Co2PdSe12Ta4 (C2/m), r²SCAN meta-GGA geometry, axes labelled c, a, b from longest to shortest / r2SCAN + Boltzmann transport with a constant mean free path (remark: not checked against measurements; without dispersion, so weakly bound layers or chains may lie too far apart; its Fermi surface is small, so slight doping could change this greatly) / transverse orbital magnetoresistance Δρ/ρ (averaged over three axes, with field times mean free path at 100 T nm): 5.7 % / transverse orbital magnetoresistance Δρ/ρ (averaged over three axes, with field times mean free path at 1000 T nm): 170 % / longitudinal orbital magnetoresistance Δρ/ρ (averaged over three axes, with field times mean free path at 100 T nm): 2.7 % / longitudinal orbital magnetoresistance Δρ/ρ (averaged over three axes, with field times mean free path at 1000 T nm): 46 %